Simulation summary

With DFT-PBEsol, we obtain for cubic FeSi in P2_13 (fixed RuSi cell) a mean distance to the nearest neighbour of 2.341 Å and a mean distance from the Fe site to its 13 nearest neighbours of 2.683 Å.

Calculations on a sheet of FeBr2 (+2% biaxial strain in its plane) with DFT-PBEsol yield a mean distance to the nearest neighbour of 2.588 Å, a height between the outermost atoms of 2.929 Å, a shortest distance from Fe to its first shell of neighbours of 2.588 Å and a longest distance from Fe to its first shell of neighbours of 2.588 Å.

With DFT (r2SCAN), we obtain for YAgGe in P-62m (-3% uniaxial strain along [11-20], other dimensions held) a mean distance to the nearest neighbour of 2.759 Å, a shortest distance from Ge to its first shell of neighbours of 2.661 Å and a longest distance from Ge to its first shell of neighbours of 2.996 Å.

With DFT-PBE, we obtain for tetragonal MgZnO2 in P4/mmm (-2.25% biaxial (100) strain at constant perpendicular cell length) a mean distance to the nearest neighbour of 2.097 Å, a shortest distance from Zn to its first shell of neighbours of 2.097 Å and a longest distance from Zn to its first shell of neighbours of 2.126 Å.

With DFT-PBE, we obtain for an atomically thin sheet of Pb2Sn2I7Br (biaxial strain ε_∥ = +4%) a mean distance to the nearest neighbour of 3.196 Å, a height between the outermost atoms of 3.561 Å, a shortest distance from I to its first shell of neighbours of 3.223 Å and a longest distance from I to its first shell of neighbours of 3.335 Å.

With DFT-PBEsol, we obtain for an atomically thin sheet of SnSSe (fixed TiSSe cell) a mean distance to the nearest neighbour of 2.544 Å, a height between the outermost atoms of 3.274 Å and a mean distance from the Sn site to its 6 nearest neighbours of 2.561 Å.

With DFT-PBE, we obtain for MoAl in Cmmm (on the lattice of TaAl) a mean distance to the nearest neighbour of 2.830 Å and a mean distance from the Mo site to its 12 nearest neighbours of 2.884 Å.

Calculations on monoclinic W3Mo2C5 in Cm (+1.5% biaxial (100) strain at constant perpendicular cell length) with DFT-PBEsol yield a mean distance to the nearest neighbour of 2.193 Å, a shortest distance from Mo to its first shell of neighbours of 2.195 Å and a longest distance from Mo to its first shell of neighbours of 2.227 Å.

With DFT-PBEsol, we obtain for MnP-type FeP (+2% biaxial (001) strain at constant perpendicular cell length) (remark: not the ground state) a mean distance to the nearest neighbour of 2.222 Å, a shortest distance from Fe to its first shell of neighbours of 2.222 Å and a longest distance from Fe to its first shell of neighbours of 2.345 Å.

Calculations on LiLaBi2O7 in I-4m2 (+1.8% shear strain between [100] and [001]) with DFT (LDA) yield a mean distance to the nearest neighbour of 2.116 Å, a shortest distance from La to its first shell of neighbours of 2.578 Å and a longest distance from La to its first shell of neighbours of 2.858 Å.

With DFT-PBE, we obtain for tetragonal Sr2ZrPbO6 in P4/mmm (fixed Ba2ZrPbO6 cell) a mean distance to the nearest neighbour of 2.293 Å and a mean distance from the Sr site to its 12 nearest neighbours of 3.026 Å.

Calculations on an atomically thin sheet of Hf3TiSe4Te4 with DFT-PBE yield a mean distance to the nearest neighbour of 2.702 Å, a height between the outermost atoms of 3.394 Å, a lattice constant a of 7.637 Å and a mean distance from the Ti site to its 6 nearest neighbours of 2.713 Å.

Calculations on cubic ZrN in Fm-3m (fixed InN cell) with DFT-PBEsol yield a mean distance to the nearest neighbour of 2.325 Å and a mean distance from the Zr site to its 6 nearest neighbours of 2.325 Å.

Calculations on an atomically thin sheet of Hf4ZrSe10 with DFT-PBEsol yield a mean distance to the nearest neighbour of 2.655 Å, a height between the outermost atoms of 3.157 Å, a lattice constant a of 3.715 Å, a lattice constant b of 32.15 Å and a mean distance from the Zr site to its 6 nearest neighbours of 2.675 Å.

Calculations on rhombohedral Y4GaN5 in R-3m (fixed Sc4GaN5 cell) with DFT-PBE yield a mean distance to the nearest neighbour of 2.218 Å and a mean distance from the Y site to its 6 nearest neighbours of 2.267 Å.

Calculations on monoclinic BaNaP6 in Cm (+2.25% [001]/[010] shear strain) with DFT (r2SCAN) yield a mean distance to the nearest neighbour of 2.403 Å, a shortest distance from Ba to its first shell of neighbours of 3.163 Å and a longest distance from Ba to its first shell of neighbours of 4.166 Å.